Calculated properties

## Ge-for-Rh substitution at the Σ5 (310)[001] symmetric tilt grain boundary in RhAl of CsCl type, one solute atom per 0.84 nm²
PBEsol results
remark: not checked against measurements
energy of the solute at its most stable segregation site minus that on a substitutional site in bulk RhAl: -2.08 eV